Task: estimate the HSE06 result for tetragonal intermetallic Hg5Cu in P4/mmm, tetragonal.
Answer: calculated band gap 0.00 eV

Task: estimate the HSE06 result for monoclinic barium strontium magnesium phosphide Ba3SrMg2P4 in Cm, monoclinic.
Answer: calculated band gap 1.66 eV

Q: What does HSE06 give for V8Pd in I4/mmm?
A: The formation energy is -0.13 eV/atom.

Q: What does r2SCAN+rVV10 give for GeC2N2S2 in P-1?
A: The density is 2.357 g/cm³, the mean distance to the nearest neighbour is 1.413 Å, the lattice constant b is 5.561 Å, the lattice constant c is 10.65 Å and the mean distance from the Ge site to its 2 nearest neighbours is 1.961 Å.